First-principles data

At the DFT (PBEsol) level, Ni2Cu2In5Bi (#156) (on the lattice of Ni2Ag2In5Bi) shows a calculated band gap E_g of 0.00 eV.
According to HSEsol, Mn6GaGe (#123) (+1% biaxial strain in the (100) plane) has a calculated band gap E_g of 0.00 eV.
At the optB88-vdW level, RnF3 (P21/c) shows a calculated band gap E_g of 3.05 eV.
According to hybrid DFT (HSE06), Zr2Nb2Cr6CoNi (#10) has a calculated band gap E_g of 0.00 eV.
According to DFT (PBEsol), Mn4Co5 (#139) (+3.6% uniaxial strain along [100], other dimensions held) has a calculated band gap E_g of 0.00 eV.
According to DD-RSH-CAM, copper(I) dicyanamide (#63) (+3.6% shear strain between [001] and [100]) has a calculated band gap E_g of 4.59 eV.
According to HSE06+D3(BJ), C4H6 (C2/m) (-0.75% biaxial strain in the (001) plane) has a calculated band gap E_g of 6.08 eV.
According to CAM-B3LYP, Sr4PSbICl (#1) has a calculated band gap E_g of 4.58 eV.
According to HSE06+D3(BJ), C30H16N9 (#2) (at 1 GPa) has a calculated band gap E_g of 0.40 eV.
According to hybrid DFT (HSE06), MgZnGa (#194) has a calculated band gap E_g of 0.00 eV.
At the v2-sregTM level, Pb2H3I (P-3m1) shows a calculated band gap E_g of 0.00 eV.
At the M11 level, LaCO (#12) shows a calculated band gap E_g of 9.36 eV.
According to hybrid DFT (HSE06), RbCdInI4Br2 (#5) has a calculated band gap E_g of 2.97 eV.
According to DFT (r2SCAN), Sr3Ga2As4 (#12) has a calculated band gap E_g of 0.00 eV.
At the hybrid DFT (HSE06) level, Hg2Cd3Te5 (#160) shows a calculated band gap E_g of 0.70 eV.
At the DFT (PBEsol) level, Zn6SSe2Te3 (Pm) shows a calculated band gap E_g of 0.90 eV.